Simulation summary

According to DFT (r2SCAN), SrGa2P4O14 (#2) has a stiffness coefficient c24 of 16.3 GPa, a stiffness coefficient c25 of -16.8 GPa, a stiffness coefficient c26 of 9.0 GPa, a stiffness coefficient c34 of -14.0 GPa, a stiffness coefficient c35 of -0.8 GPa and a stiffness coefficient c36 of 15.6 GPa.

At the DFT (r2SCAN) level, InZnIrBa (#160) shows a stiffness coefficient c11 of 96.3 GPa, a stiffness coefficient c12 of 62.6 GPa, a stiffness coefficient c13 of 40.2 GPa, a stiffness coefficient c33 of 64.6 GPa, a stiffness coefficient c44 of 17.3 GPa and a stiffness coefficient c14 of -4.6 GPa.